With r2SCAN+DMFT at 600 K with a fixed double counting, we obtain for D019 Fe3Sn (P6_3/mmc) (double counting: fixed, bands: r2scan, kelvin: 600) a change in resistivity ρ on lowering the assumed scattering rate from Γ to Γ/10 of 5 % and an electronic thermal conductivity κe in the paramagnetic state at 600 K from DMFT of 10.1 W/m-K. Calculations on Mg2MnTi3O8 (R3m) (double counting: following, bands: pbesol, kelvin: 600) with PBEsol+DMFT at 600 K yield a change in resistivity ρ on lowering the assumed scattering rate from Γ to Γ/10 of 46 %. With r2SCAN+DMFT at 600 K with a fixed double counting, we obtain for CoGa (R-3) a change in resistivity ρ on lowering the assumed scattering rate from Γ to Γ/10 of 33 % and an electronic thermal conductivity κe in the paramagnetic state at 600 K from DMFT of 13.2 W/m-K. With r2SCAN+DMFT at 600 K with J = 1.1 eV and a fixed double counting, we obtain for Ba2Mn3GaGeAs3 (P1) (j: 1.1, double counting: fixed, bands: r2scan, kelvin: 600) a change in resistivity ρ on lowering the assumed scattering rate from Γ to Γ/10 of 12 % and an electronic thermal conductivity κe in the paramagnetic state at 600 K from DMFT of 1.0 W/m-K. With r2SCAN+DMFT at 600 K with a fixed double counting, we obtain for 9R-BaRuO3 (R-3m) (double counting: fixed, bands: r2scan, kelvin: 600) a change in resistivity ρ on lowering the assumed scattering rate from Γ to Γ/10 of 46 %. With r2SCAN+DMFT at 600 K, we obtain for monostrontium ruthenate (SrRuO3) (Cmcm) a change in resistivity ρ on lowering the assumed scattering rate from Γ to Γ/10 of 10 %, an electronic thermal conductivity κe in the paramagnetic state at 600 K from DMFT of 0.6 W/m-K and a S²σ (paramagnetic, DMFT, T = 600 K) of 0.7 μW/(cm K²). Calculations on Fe8Sn (R-3) (double counting: fixed, bands: r2scan, kelvin: 600) with r2SCAN+DMFT at 600 K with a fixed double counting yield a change in resistivity ρ on lowering the assumed scattering rate from Γ to Γ/10 of 4 %, a S²σ (paramagnetic, DMFT, T = 600 K) of 0.0 μW/(cm K²) and an electronic thermal conductivity κe in the paramagnetic state at 600 K from DMFT of 12.1 W/m-K. With r2SCAN+DMFT at 600 K with J = 0.74 eV and a fixed double counting, we obtain for ferrous telluride (FeTe) (Cmme) (j: 0.74, double counting: fixed, bands: r2scan, kelvin: 600) a change in resistivity ρ on lowering the assumed scattering rate from Γ to Γ/10 of 1 % and an electronic thermal conductivity κe in the paramagnetic state at 600 K from DMFT of 3.5 W/m-K. With r2SCAN+DMFT at 600 K with a fixed double counting, we obtain for FeCoGe4 (Cmmm) a change in resistivity ρ on lowering the assumed scattering rate from Γ to Γ/10 of 62 %. With r2SCAN+DMFT at 600 K, we obtain for BaSrCrMoO6 (F-43m) (double counting: following, bands: r2scan, kelvin: 600) a change in resistivity ρ on lowering the assumed scattering rate from Γ to Γ/10 of 16 %, a S²σ (paramagnetic, DMFT, T = 600 K) of 1.9 μW/(cm K²) and an electronic thermal conductivity κe in the paramagnetic state at 600 K from DMFT of 1.8 W/m-K. Calculations on Mn8InSn3S16 (Pmmm) (u: 4.0, double counting: fixed, bands: r2scan, kelvin: 600) with r2SCAN+DMFT at 600 K with U = 4 eV and a fixed double counting yield a change in resistivity ρ on lowering the assumed scattering rate from Γ to Γ/10 of 5 %, a S²σ (paramagnetic, DMFT, T = 600 K) of 2.0 μW/(cm K²) and an electronic thermal conductivity κe in the paramagnetic state at 600 K from DMFT of 1.2 W/m-K. With r2SCAN+DMFT at 600 K with a fixed double counting, we obtain for CoPd2Ag (P-6m2) (double counting: fixed, bands: r2scan, kelvin: 600) a change in resistivity ρ on lowering the assumed scattering rate from Γ to Γ/10 of 23 %, a S²σ (paramagnetic, DMFT, T = 600 K) of 8.3 μW/(cm K²) and an electronic thermal conductivity κe in the paramagnetic state at 600 K from DMFT of 25.2 W/m-K. With r2SCAN+DMFT at 600 K with a fixed double counting, we obtain for LiNi7O8 (Fm-3m) (double counting: fixed, bands: r2scan, kelvin: 600) a change in resistivity ρ on lowering the assumed scattering rate from Γ to Γ/10 of 20 % and an electronic thermal conductivity κe in the paramagnetic state at 600 K from DMFT of 1.7 W/m-K. With r2SCAN+DMFT at 600 K with a fixed double counting, we obtain for SrMn2GaAs3 (R3m) (double counting: fixed, bands: r2scan, kelvin: 600) a change in resistivity ρ on lowering the assumed scattering rate from Γ to Γ/10 of 59 %. With r2SCAN+DMFT at 600 K with a fixed double counting, we obtain for L12 FePt3 (Pm-3m) (double counting: fixed, bands: r2scan, kelvin: 600) a change in resistivity ρ on lowering the assumed scattering rate from Γ to Γ/10 of 51 %. With r2SCAN+DMFT at 600 K with a fixed double counting, we obtain for V2Fe4GeSi (Pmmm) a change in resistivity ρ on lowering the assumed scattering rate from Γ to Γ/10 of 25 % and an electronic thermal conductivity κe in the paramagnetic state at 600 K from DMFT of 17.3 W/m-K. Calculations on Mg2IrTcO6 (Pc) (double counting: following, bands: r2scan, kelvin: 600) with r2SCAN+DMFT at 600 K yield a change in resistivity ρ on lowering the assumed scattering rate from Γ to Γ/10 of 59 %. With r2SCAN+DMFT at 600 K with a fixed double counting, we obtain for TmFe6Al6 (Immm) a change in resistivity ρ on lowering the assumed scattering rate from Γ to Γ/10 of 8 %, a S²σ (paramagnetic, DMFT, T = 600 K) of 0.0 μW/(cm K²) and an electronic thermal conductivity κe in the paramagnetic state at 600 K from DMFT of 10.9 W/m-K. Calculations on Mn4Al3Si5 (P4mm) (double counting: fixed, bands: r2scan, kelvin: 600) with r2SCAN+DMFT at 600 K with a fixed double counting yield a change in resistivity ρ on lowering the assumed scattering rate from Γ to Γ/10 of 56 %. Calculations on Fe6Si6H (P21) (double counting: fixed, bands: r2scan, kelvin: 600) with r2SCAN+DMFT at 600 K with a fixed double counting yield a change in resistivity ρ on lowering the assumed scattering rate from Γ to Γ/10 of 41 % and an electronic thermal conductivity κe in the paramagnetic state at 600 K from DMFT of 2.5 W/m-K. Calculations on Ti4Ta4Fe15Si9 (F-43m) (j: 0.7, double counting: fixed, bands: r2scan, kelvin: 600) with r2SCAN+DMFT at 600 K with J = 0.7 eV and a fixed double counting yield a change in resistivity ρ on lowering the assumed scattering rate from Γ to Γ/10 of 16 % and an electronic thermal conductivity κe in the paramagnetic state at 600 K from DMFT of 3.5 W/m-K. Calculations on MnFeSi2 (P2_1) (double counting: fixed, bands: r2scan, kelvin: 600) with r2SCAN+DMFT at 600 K with a fixed double counting yield a change in resistivity ρ on lowering the assumed scattering rate from Γ to Γ/10 of 54 %. Calculations on LaCoGe (P-62m) (double counting: fixed, bands: r2scan, kelvin: 600) with r2SCAN+DMFT at 600 K with a fixed double counting yield a change in resistivity ρ on lowering the assumed scattering rate from Γ to Γ/10 of 19 %, a S²σ (paramagnetic, DMFT, T = 600 K) of 0.0 μW/(cm K²) and an electronic thermal conductivity κe in the paramagnetic state at 600 K from DMFT of 4.9 W/m-K. Calculations on Mn3Al4Ge2 (C2) (double counting: fixed, bands: r2scan, kelvin: 600) with r2SCAN+DMFT at 600 K with a fixed double counting yield a change in resistivity ρ on lowering the assumed scattering rate from Γ to Γ/10 of 3 % and an electronic thermal conductivity κe in the paramagnetic state at 600 K from DMFT of 3.9 W/m-K.